Calculated properties

r2SCAN+rVV10 predicts that a short-circuited NiAl(001)/Ga0.67Sc0.33N(0001)/NiAl(001) capacitor with a wurtzite film and Ni-terminated electrodes (8 cation planes thick, ordered alloy with zigzag chains of the rarer cation, CsCl-type NiAl strained to fit the film, abrupt single-domain model, at the interface that the polarization points toward) (remark: not checked against measurements) has an interface distance d from the film's terminal cations to the electrode's first atomic layer of 1.93 Å, an out-of-plane buckling of the electrode's atomic layer adjacent to the film of 0.31 Å, a net charge of the nearer electrode half by Bader partitioning, normalised to interface area of -2.16 e/nm², a mean QTAIM charge of the outermost N atoms in the film of -1.64 e and a maximum protrusion of film nitrogen beyond the film's outermost cations of -0.39 Å. r2SCAN with semicore states predicts that a Zn atom (bonded to 4 O at 1.92 to 2.06 Å) in amorphous multicomponent oxide with In, Ga and Zn cations in a mole ratio of 1:1:2 (melt-quench model no. 8, without defects) (remark: such values missed their lab check; a learned potential made the glass) has a ⁶⁷Zn quadrupolar coupling constant C_Q of 15.1 MHz. r2SCAN ΔSCF on r2SCAN+rVV10 geometries predicts that a surface O atom (bonded to Si, and to Ru of the adsorbate; 0.3 Å below the adsorbate-free surface's top heavy atom) beside the adsorbed product of the step O-Ru(C5H5)* + H2O + H2O → O-Ru(OH)* + CpH + H2O (earlier: RuCp2 binds at O-H and loses Cp as CpH) on α-cristobalite SiO2(101) surface with 4.9 single silanol groups per nm² (0.61 nm⁻² coverage) (remark: its lab check passed, but had no case like this; the product may have lower forms) has an O 1s core-level binding energy (CLBE, from the surface's pre-adsorption vacuum level, aligned to one measured peak) of 536.40 eV, an O 1s core-level shift with respect to the substrate line of -1.57 eV, an O 1s XPS shift due to initial-state effects, measured from the substrate's own peak of -0.83 eV and a final-state relaxation term in BE(O 1s) − BE(substrate O 1s) of -0.74 eV. harmonic transition-state theory on RPBE//rev-vdW-DF2 predicts that the reaction Ti(N(CH3)2)2(Cp)* → Ti(N(CH3)2)2* + (Cp)* on Si/Ti-terminated C54-TiSi2(131) (axes a < b < c) has a lg(k_fwd/s⁻¹) at 200 °C of -7.5, a lg(k_fwd/s⁻¹) at 300 °C of -3.8, a lg(k_fwd/s⁻¹) at 400 °C of -1.2 and a 300 °C reverse rate constant per site at unit coverages, log10(k/s⁻¹) of -13.7. r2SCAN molecular dynamics predicts that the recoil ejection of O from the surface of bare monoclinic ZrO2(-111) (kick 50° from the outward normal at a random open azimuth to the O atom, which has 2 O-Zr bonds to the surface and is outermost, 1.33 nm² cell at 0 K, one trajectory after a recoil of 16.78 eV) has a perpendicular kinetic energy E_⊥ of O at 5.82 fs of 6.33 eV, a perpendicular kinetic energy E_⊥ of O at 12.09 fs of 4.87 eV, a perpendicular kinetic energy E_⊥ of O at 18.98 fs of 3.09 eV, a perpendicular kinetic energy E_⊥ of O at 28.28 fs of 1.84 eV, a perpendicular kinetic energy E_⊥ of O at 40.44 fs of 1.21 eV and a perpendicular kinetic energy E_⊥ of O at 54.45 fs of 0.98 eV. GGA-PBEsol predicts that the band of the C-H stretch of CH bonded to two C and two Ru (2 modes per cell) at the reacting site after the step RuCp2 → C10H9Ru* + H* (RuCp2 dissociates at a C-H bond of a ring) on clean Ru(0001) (simulation cell of 1.0 nm²) (remark: not checked against measurements; the product may have lower forms) has an I_IR per cell (E ⊥ surface) of 0.3 km/mol. binary-encounter-Bethe (BEB) theory on G0W0 levels//ωB97X-D3(BJ) predicts that gaseous HfI(NMe2) (name: (dimethylamido)iodohafnium) (remark: not checked against measurements) has a total electron ionization cross section at 8 eV of 0.695 Å², a total electron ionization cross section at 10 eV of 1.82 Å², a total electron ionization cross section at 12 eV of 3.89 Å², a total electron ionization cross section at 15 eV of 6.92 Å², a total electron ionization cross section at 20 eV of 11.3 Å² and a total electron ionization cross section at 30 eV of 16.7 Å². rev-vdW-DF2 gives the reaction Ir(MeCp)(chd)* + H* → Ir(chd)* + MeCpH* on Ir(100) (MeCpH: 1-methylcyclopentadiene, chd: 1,3-cyclohexadiene) (remark: the saddle is only one stage's, and another may be higher; the barrier may be far too high, as the path may not begin at the reactant's lowest pose; DFT didn't follow the whole path) an Ir-C bond length in the transition state (breaking bond) of 2.42 Å, a carbon-hydrogen distance in the activated complex (bond being formed) of 1.10 Å, an imaginary frequency of the transition state (magnitude, rigid slab) of 88 1/cm, a net charge on the adsorbate at the saddle point (Bader partitioning) of 0.17 e and a zero-point energy correction to the forward activation energy of 0.12 eV. r²SCAN predicts that an O atom (bonded to 2 In and 1 Ga; 3.33 Å from the defect) at interstitial H (charge -1; as H on metal; nearest metals Ga at 1.7 Å, In at 2.3 Å, Ga at 2.9 Å, Ga at 3.2 Å and In at 3.3 Å) in amorphous In-Ga-O with In:Ga = 3:1 (remark: such values missed their lab check; a learned potential made the glass; usually not the lowest form at this charge) has a nuclear quadrupole coupling constant C_Q of ¹⁷O of 4.45 MHz and an EFG asymmetry parameter η of 0.77. r²SCAN gives a Ga atom (neighbours O at 1.81, 1.82 and 1.82 Å; H at 1.74 Å; nearest metal Ga at 3.03 Å; 1.74 Å from the defect) at an O vacancy holding one H (charge +1; as H on metal; the missing O was bonded to 2 Ga and 1 Zn; nearest metals Ga at 1.9 Å, Ga at 2.0 Å, Zn at 2.6 Å, Zn at 3.0 Å and Zn at 3.4 Å) in amorphous Ga-Zn-O with Ga:Zn = 1:5 (remark: not checked against measurements; a learned potential made the glass; without the cell's charged background, about 0.2 eV higher per unit of positive charge; with the core hole its sign may differ) a Ga 1s binding energy shift without final-state effects, relative to the Ga average in the defect-free film of 0.57 eV and a ΔE_B(Ga 1s, initial state) with respect to the same site in the defect-free cell of 0.77 eV. LAK on r2SCAN geometries gives an O atom (bonded to 4 Zn at 1.90 to 2.07 Å) in amorphous In-Zn oxide (In:Zn = 1:3) (defect-free, quenched sample 5) (remark: such values missed their lab check; a learned potential made the glass; the sign means little, as η is near 1) a nuclear quadrupole coupling constant C_Q of ¹⁷O of -1.92 MHz. GGA-PBEsol gives one adsorbed Zr atom on an Pd(111) substrate an adatom–Pd bond length (shortest) at the lowest-barrier diffusion transition state of 2.33 Å, a height h at the TS of the most favorable hop, above the top atom of the clean surface of 1.68 Å, a Bader charge at the transition state for the most favourable hop of 1.40 e and an absolute Hirshfeld spin moment of the adatom at the saddle point of the easiest hop of 0.00 μB. PBEsol on HSE06 geometries predicts that C on N's site next to Ca on Al's site in wurtzite AlN [P63mc] (charge +1, spin 1/2, about Cs symmetry, nucleus: Al with 4 N at 1.85 to 1.91 Å, 1.91 Å from the atom with the most spin, mean of 2 alike) (remark: this charge is never the stable one; the isotropic part lacks core polarization) has a ²⁷Al isotropic hyperfine coupling constant of -19.0 MHz and an axial part b of the aluminum-27 hyperfine interaction (A∥ = A_iso + 2b) of 0.51 MHz. transition-state theory with Eckart tunneling on ωB97M-V//ωB97X-D3(BJ) predicts that the gas-phase ligand exchange Ti(CH3)2Cp2 + Zn(C2H5)2 → Ti(C2H5)(CH3)Cp2 + Zn(C2H5)(CH3) (remark: not checked against measurements) has a base-10 logarithm of the limiting high-pressure rate constant k_∞ in cm³ molecule⁻¹ s⁻¹ at 100 °C of -31.1, a base-10 logarithm of the limiting high-pressure rate constant k_∞ in cm³ molecule⁻¹ s⁻¹ at 200 °C of -28.2, a base-10 logarithm of the limiting high-pressure rate constant k_∞ in cm³ molecule⁻¹ s⁻¹ at 300 °C of -26.2 and a base-10 logarithm of the limiting high-pressure rate constant k_∞ in cm³ molecule⁻¹ s⁻¹ at 400 °C of -24.9. HISS predicts that an O vacancy with added N near the interface of amorphous HfO2 on amorphous InGaZn4O7 (1.0 Å into the amorphous HfO2 from interface 1) (remark: one site in one model; shallow levels aren't counted; includes a wider rearrangement of the stack; a more oxidized form may be more stable) has an equilibrium charge state for E_F = E_VBM of a-InGaZn4O7 of 5 e. r2SCAN on HSE06 geometries predicts that the Sc-vacancy pair (Sc_Hf–V_O) in ordered Hf0.5Zr0.5O2 [Pc] (polar orthorhombic phase, Hf and Zr in alternate (001) planes, charge 0, spin 1/2, on the O site with 2 Hf and 1 Zr at a mean 2.11 Å, about C1 symmetry, nucleus: O with 1 Hf at 2.03 Å, 1 Zr at 2.13 Å and 1 Sc at 2.14 Å, 3.15 Å from the atom with the most spin) (remark: in a test radical the isotropic part was over 25% off the all-electron value) has an isotropic hyperfine parameter a for ¹⁷O of -13.2 MHz and an anisotropic ¹⁷O hyperfine coupling constant b (A∥ = a + 2b) of -3.14 MHz. r2SCAN+rVV10 gives one adsorbed O atom on an Nb(110) substrate an adatom–Nb bond length (shortest) at the lowest-barrier diffusion transition state of 1.95 Å, a height h at the TS of the most favorable hop, above the top atom of the clean surface of 1.28 Å, a Bader charge at the transition state for the most favourable hop of -1.18 e and an absolute Hirshfeld spin moment of the adatom at the saddle point of the easiest hop of 0.00 μB. PBEsol on HSE06 geometries predicts that the Cl-F pair (Cl_O–F_O) in α-Al2O3 (charge -1, spin 1/2, about C1 symmetry, nucleus: Al with 1 F at 1.80 Å, 2 O at 1.87 to 1.94 Å and 1 Cl at 2.43 Å, part of the defect and with the most spin) (remark: this charge is never the stable one) has a ²⁷Al nuclear quadrupole coupling constant (NQCC) of -6.78 MHz and a N↑ − N↓ in the atom's Voronoi cell of 0.248 electrons. r²SCAN gives Zr substituting for Al at the Σ5 (210)[001] symmetric tilt grain boundary in CsCl-type NiAl (one Zr atom per 0.37 nm² of boundary, pulled along its normal at 0 K with the lateral lattice held, 88-site bicrystal 5.7 Å across at its narrowest with boundaries 14 Å apart, strain counted from the clean bicrystal's length, tension positive) a normal stress σ_n (ε = 14.25%) of 17.1 GPa and a normal stress σ_n (ε = 18%) of 13.0 GPa. r2SCAN ΔSCF on r2SCAN+rVV10 geometries predicts that an O atom (bonded to Mo, and to 2 Cu of the surface) of intact adsorbed MoO2Cl2 on bare Cu(100) (coverage 0.99 per nm²) (remark: not checked against measurements; at best metastable, as a reacted form is lower) has an O 1s BE shift (after adding the work function of the surface without adsorbates, reference: O attached to Mo in MoO2Cl2 vapor) of -3.29 eV, an O 1s BE shift, initial-state part (adsorbate-free surface WF added, reference: O bonded to Mo in gas-phase MoO2Cl2) of -0.22 eV and an O 1s BE shift due to final-state effects, referenced to O bound to Mo in MoO2Cl2 vapor (WF of the adsorbate-free surface added to the BE) of -3.07 eV. r²SCAN gives the N-vacancy pair (N_C–V_C) in 4H-SiC (h and k C sites, moment 0 μB for q = +1 and 1 μB for q = 0, metastable structure for q = 0) (remark: such energies were too low in their lab check) a vertical luminescence energy for conduction-band electron capture, initial defect charge +1 of 0.31 eV, an E_abs for electron photoemission to the conduction band from q = 0 (vertical) of 1.53 eV, a vertical PL energy, valence band hole captured by the defect at q = 0 of 1.08 eV and a Franck-Condon photoionization energy for hole release from charge +1 of 2.29 eV. GGA-PBEsol predicts that the band of the scissor of SiH2 bonded to Ge and Si (one mode per cell) at the reacting site after the step Si2H6(g) → Si2H5* + H* (at two bonded surface atoms (bare Si and bare Ge)) on otherwise H-terminated Si(110) (simulation cell of 1.3 nm²) (remark: the product may have lower forms) has a harmonic vibrational frequency of 858 1/cm. GGA-PBEsol predicts that the band of the bend of CH bonded to two C and W (mixed with the C-C stretch of CH bonded to two C and W; the 7th highest in wavenumber of 7 such; 3 modes per cell) at the reacting site after the step aniline → NHPh* + H* (aniline dissociates at a bond to H) on bare W(110) (1.1 nm² cell) (remark: such values missed their lab check in r2SCAN+rVV10; the product may have lower forms) has an intensity-weighted average harmonic wavenumber of 694 1/cm. rev-vdW-DF2//r2SCAN+rVV10 gives the reaction PH2C(CH3)3(g) → PH2* + C(CH3)3* (dissociative adsorption; PH2 goes to the Ge rest atom and C(CH3)3 to the Ge adatom) at an adatom and the nearest rest atom (bare Ge and bare Ge) on clean Ge(111)-2×2 with adatoms (1.66 nm² cell) (remark: not checked against measurements) an E_ads of the unreacted molecule (negative = bound) of -0.61 eV.